First-principles data

At the HSE06 hybrid DFT level, a N substitutional on O in rutile SnO2 (#136) (charge +2, spin 1/2, about C1 symmetry, nucleus: O with 1 N at 1.40 Å and 3 Sn at 2.20 to 2.44 Å, 1.4 Å from the atom with the most spin) (remark: this charge is never the stable one) shows a ¹⁷O principal hyperfine coupling constant (smallest in magnitude) of 8.26 MHz, a ¹⁷O principal hyperfine coupling constant (middle by magnitude) of 11.7 MHz, a principal component of A(¹⁷O) with the largest absolute value of -50.2 MHz and a core-polarization contribution to the ¹⁷O isotropic hyperfine coupling constant of 13.4 MHz.
At the HSE06 hybrid DFT level, a C substitutional on O in corundum (Al2O3) (charge -1, spin 1/2, about C2 symmetry, nucleus: O with 4 Al at 1.84 to 1.99 Å, 2.79 Å from the atom with the most spin, mean of 2 alike) shows a ¹⁷O principal hyperfine coupling constant (smallest in magnitude) of -1.73 MHz, a ¹⁷O principal hyperfine coupling constant (middle by magnitude) of -1.78 MHz, a principal component of A(¹⁷O) with the largest absolute value of -7.13 MHz and a core-polarization contribution to the ¹⁷O isotropic hyperfine coupling constant of 1.13 MHz.